Calculated properties

W2Se3S [P-6m2] | DFT (r2SCAN) (remark: signs depend on the cell's orientation) | second-harmonic coefficient (d22): -8.41 pm/V
BiMgO$_2$F [P4mm] | DFT (r2SCAN) (remark: signs depend on the cell's orientation) | second-harmonic coefficient (d33): -5.03 pm/V | second-harmonic coefficient (d31): 2.93 pm/V